Simulation summary

We ran B3LYP on La substituting for Sr in Sr3ScRhO6 in R-3c (1 in 12) and found that its calculated largest gap near E_F is 2.666 eV, its calculated energy gap between occupied and unoccupied states is 0.496 eV, its total magnetic moment per cell is 1 Bohr magnetons and its largest local magnetic moment (spin contribution) is 0.362 Bohr magnetons.

We ran GAM on Cu substituting for Pd in Hf2RuPdBi2 in Fdd2 (1 in 4) and found that its calculated energy gap between occupied and unoccupied states is 0.000 eV.

When the (100) surface of BiSb3Te6 in Imm2 (8.7 Å film) is calculated with DFT-PBEsol (remark: doubtful: the cells may differ in a second way, such as a distortion that only some of them made, so their differences needn't come from the stated change), the specific surface energy is 0.23 J m⁻².

When neutral V_Y in rhombohedral La₅Y₃S₈ in #166 (32-atom cell, chemical potentials of the pure elements) is calculated with DFT-PBEsol, the formation enthalpy is 2.51 eV.

We ran DFT-PBEsol on cubic MnAu₂Ga in #225 and found that its largest local magnetic moment (spin contribution) is 3.853 Bohr magnetons.

When orthorhombic B₂NP in #26 is calculated with HSE12, the calculated minimum vertical band gap is 2.114 eV and the directionally averaged hole effective mass (harmonic mean) is 0.322 m_e.

We ran DFT-HSE06 on a monoclinic BeTlCl₃(110) slab in #12 (thickness t = 6.8 Å) and found that its specific surface energy is 0.08 J m⁻².

We ran mBEEF on Zr substituting for Y (18-fold site) in Y2Pd5Cu5 in Pmmm (1 in 4) and found that its D(E) averaged from about 0.4 eV below to about 0.4 eV above E_F is 0.381 states/eV per atom.

We ran DFT-HSE06 on a tetragonal CrPd₄(001) slab in #87 (thickness t = 3.9 Å) (remark: not the ground state) and found that its D(E) averaged from about 0.2 eV below to about 0.2 eV above E_F is 0.346 states/eV per atom, its spin polarization ratio near the Fermi energy is 26.67 % and its largest local magnetic moment (spin contribution) is 3.666 Bohr magnetons.

When monoclinic Ru₅Ni₂Pt in #8 is calculated with DFT-r2SCAN, the average distance from Pt to its 12 nearest neighbors is 2.657 Å and the average distance from Ni to its 12 nearest neighbors is 2.642 Å.

When Mo_Re in orthorhombic Li₅ReN₄ in #59 (1 out of 4) is calculated with DFT-r2SCAN, the total magnetic moment per cell is 1 Bohr magnetons, the largest local magnetic moment (spin contribution) is 0.314 Bohr magnetons and the median energy of optical transitions is 5.471 eV.

We ran PET-OMat-S (machine-learned potential) on a neutral Al vacancy in Sc3InAl2N6 in P-3m1 (48-atom cell, from the pure elements) and found that its formation enthalpy is 7.31 eV.